First-principles data

When the reaction Al(C2H5)(dmap)* → Al(dmap)* + C2H5* on Al/Cu-terminated θ-CuAl2(101) (dmap: 1-dimethylamino-2-propoxide) is calculated with rev-vdW-DF2 (remark: this method puts whole depositions too far uphill), the reaction energy at infinite separation of the adsorbed species is 0.15 eV.

When the reaction Al(CH3CH(CH2)CH3)(EtCp)* → Al(CH3CH(CH2)CH3)* + (EtCp)* on Al-terminated NiAl(100) is calculated with RPBE//rev-vdW-DF2 (remark: this method puts whole depositions too far uphill; an adsorbate's ring lies on the surface, and has nearly left its metal), the reaction energy at infinite separation of the adsorbed species is -1.50 eV.